Computed values

Within DFT-HSE06, C on O's site next to N on O's site in α-Al2O3 (R-3c) (charge 0, spin 1/2, about C1 symmetry, nucleus: Al with 5 O at 1.87 to 2.00 Å and 1 C at 2.04 Å, 2.04 Å from the atom with the most spin) is found to have a ²⁷Al quadrupolar coupling constant of -6.82 MHz, a quadrupole asymmetry parameter of 0.57, a local spin population from Voronoi analysis of 0.028 electrons, a site-projected net spin of s character (PAW sphere) of 0.005 electrons, a spin-up minus spin-down p occupation in the atom's PAW sphere of 0.009 electrons and a d-projected spin magnetization within the atom's PAW sphere of 0.006 electrons.